BaLaNb2O6 (P4/mmm) | DFT (PBEsol) | modulus of rigidity (G) 57 GPa | elastic modulus 157 GPa